First-principles data

amorphous In-Ga-Zn oxide (In:Ga:Zn = 1:1:4), H atom (of a hydroxyl; nearest O at 0.995 and 1.67 Å; its O has Zn at 2.03 Å (which has 4 O), Zn at 2.12 Å (5 O), In at 2.14 Å (5 O)) at interstitial H (charge +1; as a hydroxyl; nearest metals Zn at 2.4 Å, Zn at 2.4 Å, Zn at 2.4 Å, Zn at 2.6 Å and In at 2.7 Å) by r²SCAN (remark: such values missed their lab check, which had only other elements; a learned potential made the glass; includes a lasting rearrangement of the glass) => ²H NMR quadrupolar coupling parameter C_Q 0.202 MHz, electric field gradient asymmetry parameter 0.05
amorphous indium-zinc oxide (1:1 In:Zn), H atom (neighbours Zn at 1.54 Å (which has 3 O), In at 1.92 Å (4 O); nearest O at 2.29 and 2.55 Å) at an O vacancy with one H 3.6 Å away (charge -1; as H on metal; the missing O was bonded to 1 In and 3 Zn; the metals nearest to the vacant site are In at 2.0 Å, Zn at 2.1 Å, In at 2.4 Å, In at 2.6 Å and Zn at 3.1 Å) by HSE06 on r²SCAN geometries (remark: such values missed their lab check, which had only other elements; a learned potential made the glass; it may ionize in a larger cell; metals trap two of the electrons, and in HSE06 such forms are almost never as stable as charge +1) => ²H NMR quadrupolar coupling parameter C_Q 0.072 MHz, electric field gradient asymmetry parameter 0.48
In-Ga-Zn oxide (amorphous, 5:1:3 metal atomic ratio), H atom (neighbours In at 1.80 Å (which has 4 O), In at 1.99 Å (5 O); nearest O at 2.65 and 2.69 Å) at an O vacancy holding two H (charge 0; as two H on metals; the missing O was bonded to 2 In, 1 Ga and 1 Zn; nearest metals Zn at 2.1 Å, Ga at 2.1 Å, In at 2.2 Å, In at 2.3 Å and In at 3.4 Å) by HSE06 on r²SCAN geometries (remark: such values missed their lab check, which had only other elements; a learned potential made the glass) => ²H NMR quadrupolar coupling parameter C_Q 0.077 MHz, electric field gradient asymmetry parameter 0.07
amorphous In-Ga-Zn oxide (In:Ga:Zn = 3:2:1), H atom (of a hydroxyl; nearest O at 0.993 and 1.73 Å; its O has Zn at 2.04 Å (which has 5 O), Zn at 2.15 Å (3 O), In at 2.51 Å (6 O)) at interstitial H (charge -1; as a hydroxyl; nearest metals Zn at 2.2 Å, Zn at 2.4 Å, Zn at 2.5 Å, In at 3.0 Å and In at 3.1 Å) by HSE06 on r²SCAN geometries (remark: such values missed their lab check, which had only other elements; a learned potential made the glass; the structure isn't a minimum in HSE06; it may ionize in a larger cell; metals trap two of the electrons, and in HSE06 such forms are almost never as stable as charge +1) => ²H NMR quadrupolar coupling parameter C_Q 0.217 MHz, electric field gradient asymmetry parameter 0.08
In-Ga-Zn oxide (amorphous, 2:1:3 metal atomic ratio), H atom (of a hydroxyl; nearest O at 0.972 and 2.18 Å; its O has Zn at 2.07 Å (which has 4 O), In at 2.18 Å (6 O), In at 2.38 Å (5 O)) at interstitial H (charge -1; as a hydroxyl; nearest metals Zn at 2.5 Å, In at 2.5 Å, Zn at 2.5 Å, Zn at 2.6 Å and In at 2.7 Å) by r²SCAN (remark: such values missed their lab check, which had only other elements; a learned potential made the glass; it may ionize in a larger cell; metals trap two of the electrons, and in HSE06 such forms are almost never as stable as charge +1) => ²H NMR quadrupolar coupling parameter C_Q 0.277 MHz, electric field gradient asymmetry parameter 0.02
amorphous gallium-zinc oxide (2:1 Ga:Zn), H atom (neighbours Ga at 1.60 Å (which has 4 O), Zn at 1.79 Å (3 O); nearest O at 2.38 and 2.43 Å) at an O vacancy holding two H (charge 0; as two H on metals; the missing O was bonded to 2 Ga and 2 Zn; nearest metals Zn at 1.7 Å, Ga at 2.0 Å, Ga at 2.2 Å, Zn at 2.4 Å and Zn at 3.5 Å) by LAK on r²SCAN geometries (remark: such values missed their lab check, which had only other elements; a learned potential made the glass) => ²H NMR quadrupolar coupling parameter C_Q 0.093 MHz, electric field gradient asymmetry parameter 0.03
amorphous indium-gallium oxide (2:1 In:Ga), H atom (of a hydroxyl; nearest O at 1.014 and 1.52 Å; its O has Ga at 1.86 Å (which has 5 O), Ga at 1.96 Å (6 O)) at an O vacancy holding two H (charge +2; as one H on metal and a hydroxyl; the missing O was bonded to 1 In and 2 Ga; nearest metals Ga at 1.8 Å, Ga at 2.0 Å, In at 2.6 Å, In at 3.3 Å and In at 3.3 Å) by r²SCAN (remark: such values missed their lab check, which had only other elements; a learned potential made the glass; includes a lasting rearrangement of the glass) => ²H NMR quadrupolar coupling parameter C_Q 0.157 MHz, electric field gradient asymmetry parameter 0.17
amorphous indium-zinc oxide (1:3 In:Zn), H atom (neighbours Zn at 1.56 Å (which has 3 O); nearest O at 2.61 and 2.67 Å) at interstitial H (charge -1; as H on metal; nearest metals Zn at 1.6 Å, Zn at 2.4 Å, Zn at 2.4 Å, Zn at 2.7 Å and Zn at 3.2 Å) by LAK on r²SCAN geometries (remark: such values missed their lab check, which had only other elements; a learned potential made the glass; usually not the lowest form at this charge; includes a lasting rearrangement of the glass) => ²H NMR quadrupolar coupling parameter C_Q 0.074 MHz, electric field gradient asymmetry parameter 0.05
In-Ga-Zn oxide (amorphous, 1:3:6 metal atomic ratio), H atom (neighbours Zn at 1.68 Å (which has 3 O), Ga at 1.90 Å (4 O), Zn at 2.22 Å (4 O); nearest O at 2.42 and 2.46 Å) at an O vacancy with one H 4.0 Å away (charge -1; as H on metal; the missing O was bonded to 2 Ga and 2 Zn; the metals nearest to the vacant site are Ga at 1.3 Å, Zn at 1.8 Å, Zn at 2.0 Å, Zn at 3.1 Å and Ga at 3.6 Å) by r²SCAN (remark: such values missed their lab check, which had only other elements; a learned potential made the glass; metals trap two of the electrons, and in HSE06 such forms are almost never as stable as charge +1; includes a lasting rearrangement of the glass) => ²H NMR quadrupolar coupling parameter C_Q 0.041 MHz, electric field gradient asymmetry parameter 0.31
amorphous In-Zn oxide (In:Zn = 5:1), H atom (neighbours In at 2.01 Å (which has 4 O), In at 2.06 Å (5 O); nearest O at 2.57 and 2.58 Å) at an O vacancy holding one H (charge -1; as H on metal; the missing O was bonded to 3 In; nearest metals In at 1.7 Å, In at 2.0 Å, In at 2.3 Å, In at 2.9 Å and Zn at 3.4 Å) by HSE06 on r²SCAN geometries (remark: such values missed their lab check, which had only other elements; a learned potential made the glass; the structure isn't a minimum in HSE06; it may ionize in a larger cell; metals trap two of the electrons, and in HSE06 such forms are almost never as stable as charge +1) => ²H NMR quadrupolar coupling parameter C_Q 0.024 MHz, electric field gradient asymmetry parameter 0.69
In-Ga-Zn oxide (amorphous, 5:1:6 metal atomic ratio), H atom (neighbours In at 1.79 Å (which has 4 O); nearest O at 2.47 and 2.52 Å) at an O vacancy with one H 2.7 Å away (charge -1; as H on metal; the missing O was bonded to 2 In and 2 Zn; the metals nearest to the vacant site are In at 1.7 Å, Zn at 1.9 Å, In at 2.0 Å, Zn at 2.7 Å and Ga at 3.6 Å) by LAK on r²SCAN geometries (remark: such values missed their lab check, which had only other elements; a learned potential made the glass; it may ionize in a larger cell; metals trap two of the electrons, and in HSE06 such forms are almost never as stable as charge +1) => ²H NMR quadrupolar coupling parameter C_Q 0.045 MHz, electric field gradient asymmetry parameter 0.15
amorphous indium-zinc oxide (1:2 In:Zn), H atom (of a hydroxyl; nearest O at 0.986 and 1.68 Å; its O has Zn at 1.93 Å (which has 4 O), In at 2.27 Å (7 O), Zn at 2.36 Å (5 O)) at interstitial H (charge -1; as a hydroxyl; nearest metals Zn at 2.2 Å, Zn at 2.4 Å, Zn at 2.5 Å, In at 2.7 Å and In at 2.7 Å) by LAK on r²SCAN geometries (remark: such values missed their lab check, which had only other elements; a learned potential made the glass; metals trap two of the electrons, and in HSE06 such forms are almost never as stable as charge +1; includes a lasting rearrangement of the glass) => ²H NMR quadrupolar coupling parameter C_Q 0.218 MHz, electric field gradient asymmetry parameter 0.03